Formula  Functional  log10 k_f(200 °C) in s⁻¹  log10 k_f(300 °C) in s⁻¹  log10 k_f(400 °C) in s⁻¹
reaction SiC* → C* + Si* on Si-terminated CoSi2(111)  harmonic transition-state theory on RPBE//rev-vdW-DF2  2.2  4.0  5.3